We ran DFT-PBEsol on HfSn3O8 [Pmmm] (at 3 GPa) and found that its mean atomic volume is 11 Å3/atom.

When TaAg2SbO6 [R-3, #148] (sheared by +5.4% between the [1-100] and [0001] axes) is calculated with DFT-PBE (remark: doubtful), the hole eff. mass (directional harmonic avg.) is 2.243 m_e.

We ran SevenNet-0 (machine-learned potential) on Ga5In5NiLa2 [I-4m2, #119] ((001) in-plane biaxial strain of +0.8%) and found that its mean atomic volume is 24 Å3/atom.

When Cd3Se2Te [P3m1] (P3m1 order with 17% unlike pairs) is calculated with DFT (r2SCAN), the mean atomic volume is 31 Å3/atom.

We ran BLYP on GaAlIn3N2Sb3 [Cm, #8] and found that its density of states within about 0.2 eV of the Fermi energy is 0.181 states/eV per atom.

When ordered Rb0.5K0.5CaF3 [Fm-3m, #225] is calculated with DFT-PBE (remark: doubtful), the hole eff. mass (directional harmonic avg.) is 3.796 m_e.

We ran DFT-PBEsol on FeBiO3 [Pm-3m] and found that its net spin moment is 0.5 μB/atom. As measured, FeBiO3 (perovskite) has a saturation moment per atom of 0.01 μB (in a saturating field, 5 K, weak ferromagnetism of canted antiferromagnet, epitaxial film, SQUID magnetometry).

We ran PET-OMat-S (machine-learned potential) on LiAlTe2 (lithium aluminum telluride) [R-3m, #166] and found that its E_form is -0.6 eV/atom.

We ran DFT (r2SCAN) on MnSe2O6 [P21/c] (remark: doubtful) and found that its hole eff. mass (directional harmonic avg.) is 2.899 m_e.

When VBi2PO8 [I-4, #82] is calculated with DFT-PBE, the average electron effective mass is 2.23 m_e.

We ran DFT-PBE on NiMn2Fe [P4/mmm, #123] and found that its E_form is 0.1 eV/atom.

When an ultrathin sheet of ordered Sn0.5Ge0.5Bi2Te4 is calculated with DFT-PBE, the calculated band-gap energy is 0.7 eV.

When Fe2CaOS2 [Pmmn, #59] is calculated with SCAN (remark: doubtful: it includes the strain energy of another functional's geometry), the E_form is -1.4 eV/atom.

We ran GLLB-SC on GaInCdSe4 [I-4, #82] ((110) in-plane biaxial strain of -1.5%) and found that its hole eff. mass (directional harmonic avg.) is 0.356 m_e.

When SnSSe [P63mc, #186] is calculated with DFT (r2SCAN), the density of states within about 0.2 eV of the Fermi energy is 0.334 states/eV per atom.

When ordered W0.5Mo0.5S0.5Te1.5 [P3m1, #156] ((0001) in-plane biaxial strain of +1.2%) is calculated with GW (G0W0 from PBE) (remark: doubtful: the step to a band edge, which was taken from another method's bands, may not hold here), the calculated band-gap energy is 0.5 eV.

We ran DFT-PBE on ScInO3 [P63/mmc, #194] (lattice fixed to that of InGaO3) (remark: without LO-TO splitting) and found that its maximum zone-center phonon frequency (no LO-TO splitting) is 713 1/cm.

We ran optB88-vdW on Al3Ga3NAs5 [Pmm2, #25] ((001) in-plane biaxial strain of -1.6%) and found that its hole eff. mass (directional harmonic avg.) is 0.134 m_e.

When ordered TiNCl0.5Br0.5 [Pmm2, #25] is calculated with MS2 (remark: doubtful), the hole eff. mass (directional harmonic avg.) is 0.354 m_e.

When ordered Ba0.5Ca0.5TiO3 [Pmm2, #25] (uniaxially strained by +1.5% along [010]) is calculated with rigid-ion Morse (force field) (remark: doubtful), the ΔE vs. the undeformed cell is 1.313 meV/atom and the σ (uniaxial, tension positive) is 2.248 GPa.

When a sheet of CdI2 (-1% biaxial strain in its plane) is calculated with DFT-PBE, the ΔE vs. the undeformed cell is 1.264 meV/atom and the mean in-plane stress (σ_xx + σ_yy)/2 (negative in compression) is -0.343 N/m.

We ran DFT-PBE on ordered AlAs0.5Sb0.5 [R3m, #160] (remark: doubtful: it includes the strain energy of another functional's geometry) and found that its E_form is -0.3 eV/atom.

When NbV2TiO8 [Cmm2, #35] (uniaxially strained by -3% along [001]) is calculated with DFT-PBEsol, the distance from Ti to its farthest first-shell neighbor is 1.978 Å and the ⟨ε_⊥⟩ is 0.917 %.

We ran PET-OMat-S (machine-learned potential) on Ga2InP3 [Imm2, #44] and found that its mean atomic volume is 23 Å3/atom.